At the HSE06 level, a substitutional Mo impurity at the C site in 4H-silicon carbide (P6₃mc) (site 2b, first coordination shell 4 × Si, average site–Si distance 1.88 Å) shows a ZPL (h⁺ capture at q = 0) of 1.69 eV, a Franck-Condon shift dFC for capture of a hole by a center of charge 0 of 0.30 eV, an average phonon energy for hole capture in charge state 0 of 75 meV, a HR factor S, lower limit (h⁺ capture, charge state 0) of 4.0, a classical barrier for nonradiative hole capture in charge state 0 of 1.61 eV and an Eem (radiative h⁺ capture, initial charge 0) of 1.39 eV. According to LAK on r2SCAN geometries, an O atom (bonded to 2 In and 1 Ga; 2.82 Å from the defect) at an O vacancy holding one H (charge +1; as H on metal; the missing O was bonded to 1 In, 1 Ga and 1 Zn; nearest metals Ga at 1.8 Å, Zn at 2.1 Å, In at 2.4 Å, Zn at 3.0 Å and Ga at 3.5 Å) in glassy InGaZnO₄ (remark: such values missed their lab check; a learned potential made the glass; includes a lasting rearrangement of the glass) has a ¹⁷O NMR quadrupolar coupling parameter C_Q of 4.37 MHz. At the transition-state theory on ωB97M-V//r2SCAN+rVV10 level, the reaction [C2H3O2]* + Ru(tmm)(CO)3 → [C2H3O2]Ru(tmm)(CO)2* + CO (Ru(tmm)(CO)3 = tricarbonyl(trimethylenemethane)ruthenium) at a full inhibitor layer of acetic acid (bound by AcOH + OH* → C2H3O2* + H2O; 3.9 per nm²) on amorphous Ta₂O₅ surface with an OH density of 4.7 nm⁻² (cell footprint 1.27 nm², gas pressure set to 10 Pa) (remark: not checked against measurements; from a constrained structure, not a true saddle; one patch of a glass that a learned potential made; the slab has a lower form; with estimated vibrations) shows a log10 of the first-order rate constant for reaction of the adsorbed species, in s⁻¹, at 250 °C of -5.7. At the PBEsol level, the Ruddlesden-Popper phase Sr₅Ti₄O₁₃ ((001) film at -0.5% biaxial strain, space group Ccce) (remark: not checked against measurements) shows a lowest Γ-point optical phonon frequency (44-atom cell, no LO-TO splitting) of 46 1/cm and a highest optic-mode wavenumber at the Brillouin-zone centre (cell of 44 atoms, LO–TO splitting omitted) of 825 1/cm. According to transition-state theory on RPBE, a Co adatom on Ir(111) (remark: the same calculation in r2SCAN+rVV10 missed its lab check on barriers; the prefactor is assumed, and may be tenfold off) has a per-path rate constant for hopping in the lowest-barrier direction at 25 °C of 1.3e+09 s⁻¹, a per-path rate constant for hopping in the lowest-barrier direction at 100 °C of 9.1e+09 s⁻¹, a per-path rate constant for hopping in the lowest-barrier direction at 250 °C of 8.9e+10 s⁻¹ and a per-path rate constant for hopping in the lowest-barrier direction at 400 °C of 3.3e+11 s⁻¹. According to HSE06 on r2SCAN geometries, an O atom (bonded to 2 In and 2 Zn at 2.00 to 2.16 Å) in amorphous ternary oxide containing indium and zinc in a mole ratio of 1 to 3 (quenched, defect-free, sample ID 3) (remark: such values missed their lab check; a learned potential made the glass) has a ¹⁷O NMR quadrupolar coupling parameter C_Q of 2.59 MHz. According to r²SCAN, an ordered alloy with silicon at a site fraction x = 1/8 on the nitrogen sublattice of aluminum nitride (P6₃mc) (B4 parent lattice, cell formula Al₈N₇Si, cell symmetry P3m1, total charge 0, shear plane (10-10), shear direction [-12-10], all other stresses zero) (remark: on a coarse k-mesh that may miss the band edges) has a bandgap between the highest occupied and lowest unoccupied states at the maximum of the r2SCAN stress–strain curve (zero if the guest species contributes free carriers) of 0.00 eV. At the r2SCAN+rVV10 level, one H2 molecule in H-containing amorphous SiBCN (8 at.% H, simulated as Si₂₈B₂₄N₅₄C₈H₁₀) (at the diffusion bottleneck of one model cell, within a ring of 4 silicon, 5 boron and 9 nitrogen atoms, centred 1.78 Å from the nearest atom of the undistorted glass, with a closest contact of 1.84 Å between H and H) (remark: the glass is a bond-switching model; for the intact gas, which may also react with the glass) shows a jump length across the barrier of 3.2 Å, a net displacement of the most displaced host atom in the barrier-crossing event of 0.0 Å, a hopping barrier for that one jump from its shallower minimum, using coarser settings of 0.08 eV and a hopping barrier for that one jump from its deeper minimum, using coarser settings of 0.25 eV. At the optB88-vdW//rev-vdW-DF2 level, the dissociation step *SiHOH → *OH + *SiH on the (110) facet of Mo (remark: not checked against measurements) shows a reaction energy E_rxn, non-interacting separate adsorbates of -0.35 eV. At the PBEsol (partly with r2SCAN force constants) + T-matrix and Boltzmann transport level, a substitutional Ge impurity at the Zn site in zincite (zinc oxide) (charge state +2, free-carrier scattering neglected, directionally averaged) (remark: the same calculation in r2SCAN missed its lab check on dopants that give free carriers; the defect's scattering is probably a little low) shows a phonon thermal conductivity at 300 K and a defect density of 1 × 10¹⁷ cm⁻³ of 46.4 W/(m K), a kL (300 K, defect conc. 1e18 cm⁻³) of 46.2 W/(m K), a kL (300 K, defect conc. 1e19 cm⁻³) of 45.0 W/(m K), a lattice thermal conductivity κL (300 K, 1e20 defects/cm³) of 36.6 W/(m K) and a lattice part of the thermal conductivity at 300 K with 1 × 10²¹ defects per cm³ of 18.2 W/(m K). According to transition-state theory on rev-vdW-DF2//r2SCAN+rVV10 (no better than guessing on published processes), the initial uptake of MoOCl4 after the inhibitor butanal (100 Pa; a layer with a one-molecule gap in each cell wherever it stays) on uncovered TiN(100) compared with amorphous SiO₂ having an OH density of 4.1 nm⁻² (under 10 Pa of precursor) (remark: this method missed its lab check on sticking probabilities; first steps on ideal surfaces, not a film's selectivity; one patch of a glass that a learned potential made; the limits are for a further step that takes 1 s or no time; the slab has a lower form; this approach missed its lab check on selectivity; uptake on TiN(100) is rough) has a log₁₀ of uptake rate on TiN(100) over SiO₂ (lower limit, 400 °C) of 1.5, a log₁₀ of uptake rate on TiN(100) over SiO₂ (lower limit, 550 °C) of -1.3, an upper limit of log10 of the uptake rate on TiN(100) over that on SiO₂ at 400 °C of 2.9 and an upper limit of log10 of the uptake rate on TiN(100) over that on SiO₂ at 550 °C of 3.2. According to LC-ωPBE-D3(BJ)/SMD//B3LYP-D4, Si-C bond breaking by HF₂⁻ in the water-solvated Si(CH₃)₂(OH)-CH₃ cluster model of a low-permittivity organosilicate (3 more waters included explicitly, 1 mol dm⁻³ etchant, proceeds directly with no adduct) (remark: this method missed its lab check; B3LYP-D4 and ωB97M-V disagree, so the saddle may be misplaced) has a Gibbs free energy barrier at 25 °C (largest rise from the reactants or any preceding minimum) of 172.5 kJ mol⁻¹ and a common logarithm of the transition-state theory (TST) rate per bond per second in 1 molar etchant at 25 °C of -17.4. At the transition-state theory with Eckart tunneling on ωB97M-V//ωB97X-D3(BJ) level, the gas-phase reaction H2O + Si(CH3)(OSiH3)3 → CH4 + Si(OH)(OSiH3)3 (second reactant: a molecular model of a methyl; surface modeled: a low-k organosilicate) (remark: not checked against measurements) shows a log10 of the per-collision reaction probability at 100 °C in the high-pressure limit of -29.3, a log10 of the per-collision reaction probability at 200 °C in the high-pressure limit of -24.3, a log10 of the per-collision reaction probability at 300 °C in the high-pressure limit of -21.0 and a log10 of the per-collision reaction probability at 400 °C in the high-pressure limit of -18.6. At the a collision-limit estimate on PBE0-D3(BJ) level, the gas-phase reaction LaF2 → LaF + F (remark: not checked against measurements) shows a log10 of the upper-bound first-order rate constant (s⁻¹) in the high-pressure limit at 200 °C of -55.4, a log10 of the upper-bound first-order rate constant (s⁻¹) in the high-pressure limit at 300 °C of -43.1 and a log10 of the upper-bound first-order rate constant (s⁻¹) in the high-pressure limit at 400 °C of -34.4. According to r2SCAN-D4//ωB97X-D3(BJ), the gas-phase dissociation NEtMe → MeN=CH2 + CH3 (parent molecule: ethylmethylaminyl radical) (remark: not checked against measurements) has an energy required to break the bond at T = 0 K of 1.06 eV. According to HSE06 (relaxed in HSE06), substitutional N at the O site in amorphous Ga₂O₃ (relative to half a molecule each of N₂ and O₂, electron chemical potential at the CBM, O site originally bonded to Ga at 1.86, 1.89 and 1.96 Å) (remark: a learned potential made the glass; not checked against measurements, and a related check on crystals missed; one site in one model) has a formation energy at charge +1 of 6.50 eV, a formation energy at charge 0 of 4.53 eV and a formation energy at charge -1 of 2.91 eV. At the r2SCAN+rVV10 with its own Born charges and ε∞ level, TiO₂ (rutile phase, 8-f.u. supercell, 1 Ti replaced with Sn) ((001) layer, 0% equibiaxial strain, C2/m monodomain, rutile aristotype axes a ≤ b, constant-strain conditions at 0 K) (remark: this method missed its lab check; undoped rutile TiO2 comes out much too soft) shows an εs along a of 257, a zero-frequency dielectric constant for E ∥ b of 257 and a total (ionic + electronic) dielectric constant in the c direction of 202. At the HSE06 level, a substitutional Mo impurity at the Al site in sapphire (alumina) (remark: less sure for a partly filled d or f shell; the host's gap may be too narrow) shows a (3+/2+) thermodynamic transition level above the valence band edge of 1.42 eV, a (3+/2+) thermodynamic transition level below the conduction band edge of 6.69 eV, a (2+/+) thermodynamic transition level above the valence band edge of 2.24 eV, a (2+/+) thermodynamic transition level below the conduction band edge of 5.87 eV, a (+/0) thermodynamic transition level above the valence band edge of 3.42 eV and a (+/0) thermodynamic transition level below the conduction band edge of 4.69 eV. At the one-shot HSE06 on r2SCAN+rVV10 orbitals and geometries level, a freestanding HfO₂ membrane with (100) faces and 8 cation layers, derived from the antipolar orthorhombic Pbca polymorph (clean slab, indexed to a 10.0 × 5.2 × 5.0 Å bulk cell) (remark: not checked against measurements; the k-mesh can miss a band edge) shows a mean electron affinity χ of the two faces, referenced to the bulk conduction band minimum of 2.55 eV. According to r2SCAN ΔSCF, a substitutional Bi impurity at the Si site in beta-silicon nitride (charge -1, atom: Si with 4 N at 1.62 to 1.78 Å, 2.9 Å from the defect) (remark: such values missed their lab check; the frozen core may make Si's shifts 10 to 20% too large) has a Si 2p core-level binding energy shift from the defect-free crystal of -1.51 eV, an initial-state contribution to the Si 2p core-level shift relative to the perfect crystal of -1.50 eV and a final-state contribution to the Si 2p core-level shift relative to the perfect crystal of -0.01 eV. According to r2SCAN+rVV10, pseudomorphic Pd on TiN(111), with a full layer of O in the places of the next N has an equibiaxial mismatch strain εxx = εyy relative to the film's own fcc (111) (tensile > 0) of 8.6 %. According to one-shot HSE06 on r2SCAN+rVV10 orbitals and geometries, an M-phase (P21/c) Hf₀.₅Zr₀.₅O₂ (001) film with 6 layers of metal ions and vacuum on both sides (Hf/Zr in alternate layers, double-sided adsorption, 1 HCl per side, cell area 27 Å²) (remark: not checked against measurements; sensitive to the arrangement of H; the k-mesh can miss a band edge) has an electron affinity Eea of the termination with the higher vacuum energy, using the bulk conduction band edge of 3.36 eV and an electron affinity measured from the bulk EC to the lower of the two surface vacuum levels of 2.68 eV. According to r2SCAN on HSE06 geometries, B on Si's site in alpha-quartz SiO2 (P3221) (charge 0, spin 1/2, about C1 symmetry, nucleus: Si with 4 O at 1.61 to 1.62 Å, 3.54 Å from the atom with the most spin) (remark: the isotropic part lacks core polarization) has a ²⁹Si isotropic hyperfine coupling constant of 2.30 MHz and an anisotropic HF interaction constant b for ²⁹Si (defined by A∥ = a + 2b) of -0.45 MHz. According to PBE0-D3(BJ), gaseous [Ba(NMe2)2]2 has a molecular dipole moment of 7.21 D, an E_HOMO of -4.04 eV, a calculated ε_LUMO − ε_HOMO of 3.04 eV, a ZPVE of 834.7 kJ mol⁻¹, a standard absolute molar entropy, 298 K of 695 J/(mol K) and a harmonic frequency of the strongest IR band of 2914 1/cm.